Computed values

[r²SCAN] GaAs, H-B pair (H_i–B_Ga), charge -1, C3v symmetry, atom: the defect's B, with 1 H and 3 As as neighbours: largest principal self-force constant with all other atoms frozen = 23.9 eV/Å², intermediate principal value of the onsite force-constant tensor Φ_ii (all other atoms clamped) = 11.3 eV/Å², on-site force constant along the softest direction (all other atoms fixed) = 11.3 eV/Å²